First-principles data

Formula & Functional & Remark & Standard deviation of the defect transition level between charge states 0 and -2 across sites neighbouring voids [eV] & Standard deviation of the defect transition level between charge states 0 and -1 across sites neighbouring voids [eV] & Standard deviation of the defect transition level between charge states -1 and -2 across sites neighbouring voids [eV] \\
\hline
O2 molecule at an interstitial site in amorphous InGaZnO with an In:Ga:Zn ratio of 1:3:6 & DD-PBE0 & a learned potential made the glass; not checked against measurements, and a related check on crystals missed & 0.30 & 0.33 & 0.39 \\
O2 interstitial in amorphous InGaZnO4 with a low mass density of 5.24 g cm⁻³ & DD-PBE0 & a learned potential made the glass; not checked against measurements, and a related check on crystals missed & 0.18 & 0.27 & 0.32 \\